[DFT (r2SCAN)] BaNiGe (space group Pnma), species: Cl2 F2: energy liberated on incorporation of Cl2 = 8.18 eV per molecule, Cl2 mass uptake (step 1) = 13.2 %, energy liberated on incorporation of F2 = 11.87 eV per molecule, F2 mass uptake (step 1) = 7.1 %